| crystal | system | method | remark | result |
|---|---|---|---|---|
| amorphous SiO2 with a surface OH density of 4.1 nm⁻² | band of the antisymmetric Si-Cl stretch of Cl bonded to Si (one mode per cell) at the reacting site before the step O-SiHCl2* + H2O → O-SiHCl(OH)* + HCl (earlier: SiHCl3 binds at O-H and loses Cl as HCl), simulation cell of 1.5 nm² | PBEsol | not checked against measurements; one small patch, and a learned potential made the glass; less sure, as it couples to atoms that were held | infrared intensity (per cell, field normal to the surface) 23 km/mol |
| Si(100)-(2×1), with one H on each dimer atom | band of the wag of CH2 bonded to C and Si (mixed with the rock of CH3 bonded to C; one mode per cell) at the reacting site after the step Si-H* + Si(nPr)Cl3 → Si-Si(nPr)Cl2* + HCl, 1.2 nm² cell | PBEsol | not checked against measurements; the product may have lower forms; rough, from few k-points | infrared intensity (per cell, summed over both in-plane directions) 1.0 km/mol |
| β-Si3N4(0001) with 6.0 NH2 and 6.0 NH per nm² | band of the bend of NH bonded to two Si (the highest in wavenumber of 4 such; one mode per cell) at the reacting site after the step N-HfCl3* + NH3 → N-HfCl2(NH2)* + HCl (earlier: HfCl4 binds at N-H and loses Cl as HCl), 1.5 nm² cell | PBEsol | not checked against measurements; the product may have lower forms | infrared intensity (per cell, field normal to the surface) 0.3 km/mol |
| 4H-SiC(0001), with one OH on each top Si atom | band of the torsion of OH bonded to Si (mixed with the motion of the slab's own bonds; 7 modes per cell), 1.0 nm² cell | r2SCAN+rVV10 | not checked against measurements; an idealized termination; less sure, as it couples to atoms that were held | infrared intensity (per cell, field normal to the surface) 0.0 km/mol |